Computed values

Task: estimate the r²SCAN+rVV10//rev-vdW-DF2 result for decomposition of adsorbed CH₃NH to adsorbed CH₃ and adsorbed NH on the Ru(0001) surface (remark: not checked against measurements).
Answer: reaction energy for separately adsorbed reactants and products -1.07 eV